- low-cristobalite SiO2(101) carrying 4.9 surface-bound Cl per nm², aniline adsorbed, surface cell area 1.63 nm²: r2SCAN+rVV10 shortest distance from the molecule's H to the surface's Cl 2.64 Å, net Bader charge of the adsorbed molecule 0.00 e